crystal & case & theory & change in OH height from 0 to 5.77 fs [Å] & change in OH height from 0 to 12.19 fs [Å] & change in OH height from 0 to 19.66 fs [Å] & change in OH height from 0 to 28.43 fs [Å] & change in OH height from 0 to 38.65 fs [Å] & change in OH height from 0 to 50.05 fs [Å] \\
\hline
hydroxylated monoclinic HfO2(-111), with 2.3 terminal OH and 2.3 bridging OH per nm² & recoil ejection of OH from the surface, kick along the outward normal to the group OH as a whole, which has 2 O-Hf bonds to the surface and whose O lies 1.22 Å below the highest atom, 1.31 nm² cell at 0 K, one trajectory after a recoil of 8.009 eV & r2SCAN molecular dynamics & 0.54 & 1.06 & 1.56 & 2.06 & 2.54 & 3.01 \\